Computed values

Calculations on a neutral Ge-on-Si antisite (next to 3 Ge and 1 Sn) in Sn2Ge3Si3 (P1) (32-atom cell, from the pure elements) with GGA-PBEsol yield a formation enthalpy of -0.1 eV.
Calculations on a neutral Mg-on-Te antisite (site 1 of 5) in Mg2HgZn2Te5 (Cm) (30-atom cell, from the pure elements) with PET-OMat-S (machine-learned potential) yield a formation enthalpy of 2.2 eV.
Calculations on a neutral Co-on-Ge antisite in Co4GeSi3 (R3) (32-atom cell, from the pure elements) with PET-OMat-S (machine-learned potential) yield a formation enthalpy of 0.9 eV.
With r²SCAN, we obtain for a neutral nitrogen-site vacancy (V$_{\mathrm{N}}$) (next to 2 Ti and 4 Zr) in tetragonal TiZrN$_2$ (P4/mmm) (32-atom cell, from the pure elements) a formation enthalpy of 3.6 eV.
Calculations on a neutral tin-on-silicon antisite (Sn$_{\mathrm{Si}}$) in tetragonal SnSi$_4$C$_5$ (I$\bar{4}$) (30-atom cell, from the pure elements) with DFT-LDA (remark: doubtful: it includes the strain energy of another functional's geometry) yield a formation enthalpy of 2.5 eV.
Calculations on a neutral Y-on-Sc antisite (site 2 of 2) in YSc2InN4 (I-4m2) (under +2.25% of biaxial strain in the (001) plane, 32-atom cell, from the pure elements) with GGA-PBEsol yield a formation enthalpy of 0.3 eV.
With RPBE, we obtain for a neutral silicon-on-titanium antisite (Si$_{\mathrm{Ti}}$) in monoclinic TiSi$_2$O$_6$ (C2) (36-atom cell, from the pure elements) (remark: doubtful: it includes the strain energy of another functional's geometry) a formation enthalpy of 0.9 eV.
Calculations on a neutral Pd-on-Ge antisite in Ti4PdPt3Ge4 (P-43m) (24-atom cell, from the pure elements) with revTPSS (remark: doubtful: it includes the strain energy of another functional's geometry) yield a formation enthalpy of 2.7 eV.
With GGA-PBE, we obtain for a neutral ruthenium-on-aluminum antisite (Ru$_{\mathrm{Al}}$) in tetragonal ruthenium aluminide (P4/mmm) (under -2.4% of biaxial strain in the (001) plane, 32-atom cell, Al-rich) (remark: doubtful: it includes the strain energy of another functional's geometry) a formation enthalpy of 3.8 eV.
With SevenNet-l3i5+D3(BJ) (machine-learned potential), we obtain for a neutral niobium-site vacancy (V$_{\mathrm{Nb}}$) in rhombohedral NaLiTaNbO$_6$ (R3) (40-atom cell, from the pure elements) a formation enthalpy of 16.5 eV.
With GGA-PBE, we obtain for a neutral silicon-site vacancy (V$_{\mathrm{Si}}$) in beta-silicon carbide (54-atom cell, Si-rich) a formation enthalpy of 7.3 eV.
With PBE+D3(BJ), we obtain for a neutral sulfur-on-tellurium antisite (S$_{\mathrm{Te}}$) in trigonal V$_2$S$_3$Te (P3m1) (24-atom cell, from the pure elements) a formation enthalpy of -1.3 eV.
With r²SCAN+D4, we obtain for a neutral indium-on-gold antisite (In$_{\mathrm{Au}}$) in tetragonal RbAu$_4$In$_2$ (I4/mcm) (28-atom cell, from the pure elements) (remark: doubtful: it includes the strain energy of another functional's geometry) a formation enthalpy of 0.0 eV.
Calculations on a neutral cesium-site vacancy (V$_{\mathrm{Cs}}$) in orthorhombic CsFeSe$_2$ (Immm) (32-atom cell, from the pure elements) with GGA-PBE yield a formation enthalpy of 2.3 eV.
With PBE+D3(BJ), we obtain for a neutral Se vacancy (site 2 of 2) in In4TeSe2S (P3m1) (32-atom cell, from the pure elements) a formation enthalpy of 2.3 eV.
With GGA-PBEsol, we obtain for a neutral copper-site vacancy (V$_{\mathrm{Cu}}$) in trigonal CuAl$_5$ (P$\bar{3}$m1) (48-atom cell, Al-rich) a formation enthalpy of 0.6 eV.
Calculations on the neutral vacancy (V$_{\mathrm{Re}}$) in hcp rhenium (P6$_3$/mmc) (48-atom cell, from the pure elements) with GGA-PBEsol yield a formation enthalpy of 3.7 eV.
With r²SCAN+rVV10, we obtain for a neutral Cu interstitial in ZnAlInSe4 (I-4) (35-atom cell, from the pure elements) (remark: doubtful: it includes the strain energy of another functional's geometry) a formation enthalpy of 1.2 eV.
Calculations on a neutral antimony-site vacancy (V$_{\mathrm{Sb}}$) in half-Heusler TaRuSb (24-atom cell, from the pure elements) with GGA-PBEsol yield a formation enthalpy of 5.6 eV.
With GGA-PBEsol, we obtain for a neutral tin-site vacancy (V$_{\mathrm{Sn}}$) in orthorhombic SnSi$_3$Ge$_4$ (Amm2) (32-atom cell, from the pure elements) (remark: doubtful) a formation enthalpy of 1.8 eV.
With PBE+D3(BJ), we obtain for a neutral sulfur-site vacancy (V$_{\mathrm{S}}$) (site 3 of 4) in orthorhombic NbMo$_3$S$_8$ (Pmm2) (24-atom cell, from the pure elements) a formation enthalpy of 2.9 eV.
Calculations on a neutral selenium-on-platinum antisite (Se$_{\mathrm{Pt}}$) in sudovikovite (platinum diselenide) (under +1.5% of biaxial strain in the (0001) plane, 27-atom cell, Pt-rich) with PBE+D3(BJ) yield a formation enthalpy of 2.1 eV.
Calculations on a neutral oxygen-site vacancy (V$_{\mathrm{O}}$) (site 4 of 4) in La-123 (La-123) (26-atom cell, from the pure elements) with MACE-MPA-0 (machine-learned potential) yield a formation enthalpy of 2.4 eV.
With GGA-PBEsol, we obtain for a neutral niobium-site vacancy (V$_{\mathrm{Nb}}$) in Cr3Si-type triniobium aluminide (32-atom cell, Al-rich) a formation enthalpy of 2.0 eV.